Task: estimate the rev-vdW-DF2 result for the surface reaction CC(C)O_ads → CCO_ads + C_ads over Ru(10-15).
Answer: C-C distance in the transition state (breaking bond) 2.08 Å, magnitude of the transition state's imaginary frequency (rigid slab) 432 cm-1, net Bader charge on the adsorbate in the transition state -1.43 e and zero-point correction to the forward barrier -0.06 eV